Simulation summary

1. Au4Ta3 (space group I4/mmm, tetragonal): DFT (PBEsol) formation energy -0.12 eV per atom
2. AgMg2AlTe4 (space group I-42m): r2SCAN+rVV10 shear modulus 14 GPa, Young's modulus 39 GPa
3. Mg4CdTe5 (space group P21): r2SCAN+rVV10 volume 33.6 Å³ per atom
4. AlGa2Ti3 (space group P4/mmm, tetragonal): r2SCAN meta-GGA volume 15.7 Å³ per atom
5. Mn4Sr3Tl2O12 (space group C2/m, monoclinic): r2SCAN meta-GGA shear modulus 27 GPa, Young's modulus 72 GPa
6. ThCuCsSeS2 (space group Cmcm, orthorhombic): r2SCAN meta-GGA magnetic moment 0.00 μB per atom
7. PtNi2Ba3O9 (space group P63/mmc, hexagonal): r2SCAN+U formation energy -1.85 eV per atom
8. VLi4Na2SbS8 (space group P-42m, tetragonal): r2SCAN+rVV10 density 2.42 g/cm³, cohesive energy 3.67 eV/atom